ωB97M-V//ωB97X-D3(BJ) run on gas-phase ligand-exchange intermediate (reactants InF3 + BH3, products InHF2 + BH2F), spin singlet, original and newly formed bonds coexisting (remark: not checked against measurements) finished: ΔH_298 with respect to the isolated reactants = -123.6 kJ mol⁻¹
PBE0-D3(BJ)//ωB97X-D3(BJ) run on post-abstraction complex for NiCl2 + H → NiCl + HCl (gas phase), spin doublet (remark: not checked against measurements) finished: ΔH_298 with respect to the isolated reactants = -148.2 kJ mol⁻¹
PBE0-D3(BJ)//ωB97X-D3(BJ) run on post-reaction complex for the gas-phase ligand metathesis HfF4 + AlCl3 → HfClF3 + AlCl2F, in the singlet electronic state (remark: not checked against measurements) finished: ΔH_298 with respect to the isolated reactants = -143.9 kJ mol⁻¹
ωB97M-V//ωB97X-D3(BJ) run on pre-reaction complex of the gas-phase insertion WCl5 + SiF2 → W(SiClF2)Cl4, spin doublet (remark: not checked against measurements; strong spin-orbit coupling is left out) finished: ΔH_298 with respect to the isolated reactants = -35.3 kJ mol⁻¹
r2SCAN-D4//ωB97X-D3(BJ) run on AlH(CH3)2···HCOOH precursor complex on the gas-phase protolysis pathway to AlH(HCOO)(CH3) + CH4, in the singlet electronic state (remark: not checked against measurements) finished: ΔH_298 with respect to the isolated reactants = -89.6 kJ mol⁻¹
PBE0-D3(BJ)//ωB97X-D3(BJ) run on product complex of the gas-phase reaction Hf(N(CH3)2)3Cp + Si(OH)(NH2)3 → Hf(OSi(NH2)3)(N(CH3)2)2Cp + HN(CH3)2, singlet; second reactant: a molecular model of a silanol on nitride; surface modeled: silicon nitride (remark: not checked against measurements) finished: ΔH_298 with respect to the isolated reactants = -139.4 kJ mol⁻¹
r2SCAN-D4//ωB97X-D3(BJ) run on post-reaction complex for the gas-phase ligand metathesis Al(CH3)2Cl + SiH2Cl2 → AlH(CH3)Cl + SiHCl2CH3, in the singlet electronic state (remark: not checked against measurements) finished: ΔH_298 with respect to the isolated reactants = -47.3 kJ mol⁻¹
ωB97M-V//ωB97X-D3(BJ) run on reactant complex of the gas-phase oxidative addition Ru(CH3)Cp(CO) + HI → RuH(CH3)CpI(CO), in the singlet electronic state (remark: not checked against measurements) finished: ΔH_298 with respect to the isolated reactants = -71.4 kJ mol⁻¹